Calculations on Al1 Cu1 P2 Se6 [P31c] with r2SCAN+rVV10 yield a formation enthalpy of -0.36 eV per atom.